Calculated properties

With PBEsol, we obtain for MgSrBaAs2 (space group Cmc2_1, orthorhombic) a lowest Γ-point phonon frequency excluding acoustic modes (imaginary reported as negative) of 62.67 cm⁻¹.
With HSE06, we obtain for Na substituting for Zr in HfZrZn2 (space group P4/mmm) (1 in 8) (remark: doubtful: it includes the strain energy of another functional's geometry) a substitution energy E_sub of 1.7 eV.
Calculations on Mo3W2Nb4 (space group P-3m1, trigonal) with PBEsol yield a N(E) within ~0.2 eV of EF of 0.509 states/eV per atom, a G_Hill of 97.86 GPa, an aggregate Young's modulus Y (VRH) of 258.9 GPa, an elastic modulus C11 of 367.4 GPa, an elastic modulus C12 of 177.3 GPa and an elastic modulus C13 of 188.1 GPa.
Calculations on a neutral Ge interstitial in Sn2Si6C7Ge (space group R3m) (48-atom cell, from the pure elements) with PBEsol yield an E_form of 1.5 eV.
Calculations on the (100) surface plane of Ga2Pd5Ba (space group Immm, orthorhombic) (slab thickness = 9.9 Å) with SOGGA yield a N(E) within ~0.2 eV of EF of 0.325 states/eV per atom.
Calculations on a neutral Te monovacancy (site 2 of 2) in ordered W0.5Mo0.5SSe0.5Te0.5 (space group P3m1, trigonal) (supercell of 36 atoms) with optPBE-vdW yield a theoretical HOMO-LUMO gap of 0.000 eV.
With r2SCAN, we obtain for In4CuPd (space group I422, tetragonal) a N(E) within ~0.4 eV of EF of 0.375 states/eV per atom.
With r2SCAN+rVV10, we obtain for the (11-20) surface plane of NiSrSi2 (space group R3m, rhombohedral) (slab thickness = 7.8 Å) a N(E) within ~0.2 eV of EF of 0.491 states/eV per atom.
With PBEsol, we obtain for the (100) surface plane of Bi2Y2Ba2S (space group I4/mmm, tetragonal) (slab thickness = 10.3 Å) a theoretical energy band gap of 0.0 eV.
Calculations on Bi2GaHf6 (space group P-62m, hexagonal) with HSE06 yield a N(E) within ~0.2 eV of EF of 0.246 states/eV per atom.
Calculations on a neutral O interstitial defect in WUB4 (space group Cmmm, orthorhombic) (supercell of 24 atoms) with r2SCAN (remark: doubtful) yield a total spin moment ms of the cell of 6.273 Bohr magnetons.
Calculations on a neutral Te-on-Sb antisite defect (site 2 of 2) in BiSb2GaTe6 (space group P1, triclinic) (supercell size: 30 atoms, reference: pure elements) with MACE-MPA-0+D3(BJ) (machine-learned potential) yield an E_form of 0.6 eV.
Calculations on a (110)-oriented film of PtNb4Ta5 (approx. thickness: 9 Å, orientation: {110} (parent cubic basis)) with PBEsol yield a N(E) within ~0.2 eV of EF of 1.057 states/eV per atom.
With r2SCAN, we obtain for a neutral Zr-on-Hf antisite in Co6Hf2ZrSi6 (space group C2/m) (30-atom cell) a N(E) within ~0.4 eV of EF of 0.481 states/eV per atom.
With HSE06, we obtain for Tl2RbF7 (space group Cmmm, orthorhombic) an a of 6.889 angstrom, a unit-cell parameter b of 11.37 angstrom, a length of lattice vector c of 4.343 angstrom, a density ρ of 6.126 g/cm^3, an average nearest-neighbor distance of 2.276 angstrom and a minimum nearest-neighbour distance of 2.178 angstrom.
Calculations on ordered Sn0.8Ge0.2S0.8Se0.2 (space group Cm, monoclinic) with HISS (remark: doubtful: the k-points may have missed a band edge, or a crossing of bands) yield a theoretical widest gap in the density of states around EF of 0.204 eV and a theoretical HOMO-LUMO gap of 0.204 eV.